Formula  Symmetry  Method  Remark  Calculated minimum direct energy gap [eV]  expt.
Cu₂CsI₃  Cmcm  HSE06+D3  -  3.33  -
orthorhombic CaSiN₂  -  r2SCAN+rVV10  -  4.00  optical gap = 4.16 eV (orthorhombic, approximate value, diffuse reflection spectrum)
GdFe₃B₄O₁₂  R32  PBE+U  -  2.04  -
Ti₂Sm₂O₅S₂  I4/mmm  GGA-PBEsol  4f levels left out  0.74  band gap = 2.0 eV